First-principles data

Q: What does r2SCAN-D4/SMD//B3LYP-D4 with no outer waters give for the aqueous conversion of [Cu(C2H4NO2)3]⁻ (distorted square pyramidal, doublet, ligand bound by 3 amine N and 2 carboxyl O) to [Cu(C2H4NO2)3(H2O)]⁻ (square pyramidal, doublet, ligand bound by 3 amine N and 1 carboxyl O) (balanced by liquid water; ligand, in any protonation state: glycinate) (remark: not checked against measurements)?
A: The ΔG⦵ at 25 °C is 15.8 kJ mol⁻¹.

Q: What does r2SCAN+rVV10 give for a shorted capacitor of wurtzite Al0.67Sc0.33N (0001) on Pt(111) and under Zr-ended ZrN(111) (8 cation planes thick, ordered alloy with zigzag chains of the rarer cation, fcc Pt and rock-salt ZrN strained to fit the film, abrupt single-domain model, polarized toward the top interface, planes counted from the interface that the polarization points away from) (remark: not checked against measurements)?
A: The out-of-plane polar off-centering of cations relative to anions in cation plane 7 is 0.45 Å and the out-of-plane polar off-centering of cations relative to anions in cation plane 8 is 0.42 Å.

Q: What does r2SCAN+rVV10 give for a surface As atom (bonded to 3 Ga, and to B of the adsorbate; 0.2 Å below the adsorbate-free surface's top heavy atom) beside intact adsorbed BF3 on clean GaAs(110) (surface coverage 0.74 nm⁻²)?
A: The minimum As–Ga bond length is 2.43 Å, the longest As–Ga bond length is 2.47 Å and the d(As–B_ads) is 2.32 Å.

Q: What does r²SCAN give for Mn substituting for Si at the coincidence interface of tetragonal MoSi$_{2}$(110) with O-terminated α-quartz SiO$_{2}$(0001) (most compressed Si site substituted (one solute per 1.59 nm²), 9:7 commensurate cells, misorientation 19°, SiO$_{2}$ strains 4.4% and 4%) (remark: not checked against measurements; an idealized interface, with no sites tried inside the SiO2; the partner has distorted)?
A: The energy change on moving the solute from a substitutional site in bulk MoSi$_{2}$ to the segregation site is 0.29 eV.

Task: estimate the DD-r2SCAN + one-dimensional multiphonon theory with HSE06 coupling result for vanadium (V, which isn't a vacancy) on Al's site in wurtzite AlN (space group P63mc) (net spin 2 μB at charge 0 and 3 μB at charge -1) (remark: other routes probably dominate; such values missed their lab check badly, and real capture can be far faster).
Answer: electron capture cross section by direct multiphonon emission at room temperature for the defect in charge state 0 3.1e-19 cm²

Task: estimate the DD-PBE0 on HSE06 geometries result for Ta on Hf's site next to Zr on Hf's site in HfO2 (space group Pca21) (charge 0, spin 1/2, about C1 symmetry, nucleus: Ta with 7 O at 2.02 to 2.26 Å, part of the defect and with the most spin) (remark: transition-metal guests' couplings missed their lab check; much of the isotropic part may be the PAW potential's error; the PAW potential made test molecules' isotropic parts too large; the electron may be partly the host's own; the orbital term is left out, and may be large; the isotropic part lacks core polarization).
Answer: isotropic hyperfine coupling constant of ¹⁸¹Ta -544 MHz

Task: estimate the r²SCAN result for the bound O–vacancy pair, with the vacancy on the C site, in NbC (niobium carbide) (space group Fm$\bar{3}$m) (O coordinated by 6 Nb) (remark: rough, from a coarse k-mesh).
Answer: trace of the relaxation volume tensor 1.0 Å³

Q: What does HSE06 ΔSCF give for an O atom (bonded to 3 Al at 1.74 to 1.91 Å; 2.8 Å from the defect's centre; 3.2 Å into the amorphous Al2O3 from the interface) at an O vacancy with added N (charge 0; spin moment 1 μB; 5.3 Å into the amorphous Al2O3 from the interface) in a stack of a-Al$_{2}$O$_{3}$/a-In$_{3}$GaZn$_{2}$O$_{8}$ stack (remark: atoms' shifts narrowly missed their lab check; one small model of the interface; the mean of any spin-split line)?
A: The O 1s chemical shift from the average binding energy in the bulk-like region of the amorphous Al$_{2}$O$_{3}$ in the absence of the defect is -0.41 eV.

Task: estimate the r²SCAN result for Tc on Zr's site in monoclinic ZrO2 (space group P21/c) (net spin 0 μB at charge +3 and 1 μB at charge +2) (remark: the host also self-traps holes; such barriers missed their lab check, and real ones can be far lower).
Answer: height of the crossing point above the initial-state minimum in the configuration coordinate diagram, hole capture at q = +2 0.07 eV and Marcus barrier height for hole trapping at the defect with charge +2 0.08 eV

Q: What does PBEsol (partly with r2SCAN force constants) + T-matrix and Boltzmann transport give for Zn-site Ag in wurtzite zinc oxide (space group P6$_{3}$mc) (charge state -1, free-carrier scattering neglected, defect concentration 1 × 10²⁰ cm⁻³) (remark: the same calculation in r2SCAN missed its lab check on dopants that give free carriers; the defect's scattering is probably a little low; rough, as an atom is too loosely held to be harmonic)?
A: The ⟨τ$_{ph}$-def⁻¹⟩ at 1.5 THz (IFC perturbation only) is 82 ns⁻¹, the ⟨τ$_{ph}$-def⁻¹⟩ at 2 THz (IFC perturbation only) is 27 ns⁻¹, the ⟨τ$_{ph}$-def⁻¹⟩ at 3 THz (IFC perturbation only) is 62 ns⁻¹ and the ⟨τ$_{ph}$-def⁻¹⟩ at 4 THz (IFC perturbation only) is 59 ns⁻¹.

Q: What does PBEsol on HSE06 geometries give for the complex formed by C-site Cl and C-site P in 4H-silicon carbide (space group P6$_{3}$mc) (4H polytype, -1 charge state, spin-1/2, C_h and C_k sites, roughly C1 symmetry) (remark: probably depends on the cell's size)?
A: The total spin population on the C atoms is 0.30 electrons, the total spin population on the Cl atoms is 0.02 electrons, the total spin population on the P atoms is 0.00 electrons and the total spin population on the Si atoms is 0.68 electrons.

Q: What does r2SCAN molecular dynamics give for the recoil ejection of F from the surface of rearranged form of fluorinated β-Ga2O3(010), with terminal F and bridging F (kick along the outward normal to the F atom, which has 2 F-Ga bonds to the surface and lies 0.31 Å below the highest atom, 1.37 nm² cell at 0 K) (remark: not checked against measurements)?
A: The estimated outward kinetic energy E$_{k}$ retained by the fluorine atom after ejection by a recoil of 6.866 eV is 0.32 eV and the estimated outward kinetic energy E$_{k}$ retained by the fluorine atom after ejection by a recoil of 9.17 eV is 2.62 eV.

Task: estimate the r2SCAN on r2SCAN+rVV10 geometries result for a Cl atom (bonded to 2 In of the surface) of reacted BCl3 (split into BCl2 (on O) and Cl (on In)) on pristine bixbyite-type In$_{2}$O$_{3}$(111) (surface coverage 0.56 nm⁻²) (remark: other products may be lower).
Answer: Bader charge on Cl in the ground state -0.67 e, QTAIM charge of Cl in the presence of the core hole, including the hole's charge 0.02 e and Bader electrons gained by the adsorbate upon core-hole creation (overestimates the charge transfer) 0.28

Task: estimate the r²SCAN result for a free-standing 1.11 nm thick (001) film of NiSi (space group Pnma) (16 atomic layers, both faces Si-terminated and cut 0.59 Å above the next Ni layer, with 5.9 H atoms/nm² adsorbed in an ordered layer on the top face, 300 K, current along [010]) (remark: not checked against measurements).
Answer: Sharvin conductance per unit width with E$_{F}$ shifted by -0.2 eV 7.63 G₀/nm, Sharvin conductance per unit width with E$_{F}$ shifted by -0.1 eV 7.65 G₀/nm, Sharvin conductance per unit width with E$_{F}$ shifted by +0.1 eV 7.47 G₀/nm and Sharvin conductance per unit width with E$_{F}$ shifted by +0.2 eV 6.78 G₀/nm

Q: What does r2SCAN+rVV10 give for (0001)-oriented wurtzite Al$_{0.67}$Sc$_{0.33}$N between short-circuited titanium-terminated TiN(111) electrodes (8 cation planes thick, ordered alloy with zigzag chains of the rarer cation, rock-salt TiN strained to fit the film, abrupt single-domain model, with W in place of the metal of the electrode's first plane at its top interface, polarized toward the top interface, planes counted from the interface that the polarization points away from) (remark: not checked against measurements; the electrode is strained by up to 5.6%; an electrode reconstructed)?
A: The average cation Bader charge in cation layer 7 is 2.22 e and the average cation Bader charge in cation layer 8 is 2.08 e.

Task: estimate the HSE06 on r2SCAN geometries result for a Zn atom (bonded to 4 O; 3.25 Å from the defect) at an O vacancy holding one H (charge -1; as H on metal; the missing O was bonded to 1 In and 3 Zn; nearest metals In at 1.5 Å, Zn at 1.8 Å, Zn at 1.9 Å, Zn at 2.2 Å and In at 3.3 Å) in amorphous In-Zn oxide (In:Zn = 1:3) (remark: such values missed their lab check; a learned potential made the glass; it may ionize in a larger cell; metals trap two of the electrons, and in HSE06 such forms are almost never as stable as charge +1; the sign means little, as η is near 1).
Answer: ⁶⁷Zn C_Q -23.3 MHz